Calculated properties

## Mo₃PbO₈ (Immm)
SCAN+rVV10 results
remark: doubtful: it includes the strain energy of another functional's geometry
enthalpy of mixing ΔH_mix from the P42/mnm end members PbO₂ and MoO₂: -46.58 meV atom⁻¹